Computed values

According to DFT (r2SCAN), LaScPt [#129] has an average net Bader charge per La atom of 1.13 e, an average net Bader charge per Sc atom of 1.50 e and an average net Bader charge per Pt atom of -2.63 e.

At the r2SCAN+rVV10 level, TlSe-type thallium indium disulfide [#140] shows an average net Bader charge per Tl atom of 0.62 e, an average net Bader charge per In atom of 1.32 e and an average net Bader charge per S atom of -0.97 e.

According to r2SCAN+rVV10, C16H13N3O [#7] has an average net Bader charge per C atom of 0.22 e, an average net Bader charge per H atom of 0.13 e, an average net Bader charge per O atom of -1.29 e and an average net Bader charge per N atom of -1.32 e.

At the DFT (r2SCAN) level, K2HgZnF6 [#225] shows an average net Bader charge per K atom of 0.91 e, an average net Bader charge per Hg atom of 1.31 e, an average net Bader charge per Zn atom of 1.53 e and an average net Bader charge per F atom of -0.78 e.

At the DFT (r2SCAN) level, ZrPd8 [#139] shows an average net Bader charge per Zr atom of 1.86 e and an average net Bader charge per Pd atom of -0.23 e.

At the DFT (r2SCAN) level, NiPt3 [#65] shows an average net Bader charge per Ni atom of 0.54 e and an average net Bader charge per Pt atom of -0.18 e.

According to r2SCAN+rVV10, K2CeMgS4 [#10] has an average net Bader charge per K atom of 0.80 e, an average net Bader charge per Ce atom of 1.97 e, an average net Bader charge per Mg atom of 1.71 e and an average net Bader charge per S atom of -1.32 e.

According to DFT (r2SCAN), Ca9In4H [#87] has an average net Bader charge per Ca atom of 1.26 e, an average net Bader charge per In atom of -2.61 e and an average net Bader charge per H atom of -0.88 e.

At the r2SCAN+rVV10 level, Ba8As3PCl4 [#166] shows an average net Bader charge per Ba atom of 1.37 e, an average net Bader charge per As atom of -1.86 e, an average net Bader charge per P atom of -1.90 e and an average net Bader charge per Cl atom of -0.88 e.

At the r2SCAN+rVV10 level, Y4OsCl4 [C2/c] shows an average net Bader charge per Y atom of 1.66 e, an average net Bader charge per Os atom of -3.27 e and an average net Bader charge per Cl atom of -0.85 e.

At the DFT (r2SCAN) level, ScNiPt6 [#123] shows an average net Bader charge per Sc atom of 1.71 e, an average net Bader charge per Ni atom of 0.59 e and an average net Bader charge per Pt atom of -0.38 e.

According to DFT (r2SCAN), TcRu3 [#194] has an average net Bader charge per Tc atom of 0.37 e and an average net Bader charge per Ru atom of -0.12 e.

According to r2SCAN+U, Sr3LaMn2W2O12 [#4] has an average net Bader charge per Sr atom of 1.63 e, an average net Bader charge per La atom of 2.16 e, an average net Bader charge per Mn atom of 1.56 e, an average net Bader charge per W atom of 2.99 e and an average net Bader charge per O atom of -1.34 e.

At the r2SCAN+U level, Rb2CrF5 [#62] shows an average net Bader charge per Rb atom of 0.91 e, an average net Bader charge per Cr atom of 2.04 e and an average net Bader charge per F atom of -0.77 e.

At the DFT (r2SCAN) level, LaRh5P3 [Cmcm] shows an average net Bader charge per La atom of 1.70 e, an average net Bader charge per Rh atom of -0.21 e and an average net Bader charge per P atom of -0.22 e.

At the DFT (r2SCAN) level, Cr3RuRh6 [#11] shows an average net Bader charge per Cr atom of 0.89 e, an average net Bader charge per Ru atom of 0.02 e and an average net Bader charge per Rh atom of -0.45 e.

According to DFT (r2SCAN), Ta6MnFe5 [#71] has an average net Bader charge per Ta atom of 0.81 e, an average net Bader charge per Mn atom of -0.76 e and an average net Bader charge per Fe atom of -0.82 e.

At the r2SCAN+rVV10 level, Li2PbRuCl8 [#2] shows an average net Bader charge per Li atom of 0.90 e, an average net Bader charge per Pb atom of 1.36 e, an average net Bader charge per Ru atom of 1.41 e and an average net Bader charge per Cl atom of -0.57 e.

At the DFT (r2SCAN) level, NdGeSi [#74] shows an average net Bader charge per Nd atom of 1.48 e, an average net Bader charge per Ge atom of -0.77 e and an average net Bader charge per Si atom of -0.71 e.

According to r2SCAN+U, SmCo(SeO3)2Cl [P-1] has an average net Bader charge per Sm atom of 2.30 e, an average net Bader charge per Co atom of 1.42 e, an average net Bader charge per Se atom of 2.08 e, an average net Bader charge per Cl atom of -0.71 e and an average net Bader charge per O atom of -1.19 e.

According to r2SCAN+rVV10, Tl2PuBr6 [P-31m] has an average net Bader charge per Tl atom of 0.70 e, an average net Bader charge per Pu atom of 2.05 e and an average net Bader charge per Br atom of -0.57 e.

At the DFT (r2SCAN) level, KNa2LiH4 [#63] shows an average net Bader charge per K atom of 0.79 e, an average net Bader charge per Na atom of 0.83 e, an average net Bader charge per Li atom of 0.86 e and an average net Bader charge per H atom of -0.83 e.

At the DFT (r2SCAN) level, MgAg [#62] shows an average net Bader charge per Mg atom of 1.51 e and an average net Bader charge per Ag atom of -1.51 e.

At the DFT (r2SCAN) level, Mg2PdZn5 [#139] shows an average net Bader charge per Mg atom of 1.59 e, an average net Bader charge per Pd atom of -1.14 e and an average net Bader charge per Zn atom of -0.41 e.